Simulation summary

Calculations on MgCdSe2 in P3m1 with r²SCAN yield a thermal expansion contribution to the band gap temperature coefficient at 300 K of -0.01 meV/K, a band gap shift due to zero-point lattice expansion of -11 meV and a thermal expansion contribution to the band gap renormalization at 300 K (including zero-point expansion) of -9 meV.

With r²SCAN, we obtain for orthorhombic AgInS2 a constant-volume temperature coefficient of the bandgap at 300 K of -0.15 meV/K, a constant-volume zero-point band-gap renormalisation of -72 meV and an electron-phonon renormalization of the band gap at 300 K (fixed lattice) of -91 meV.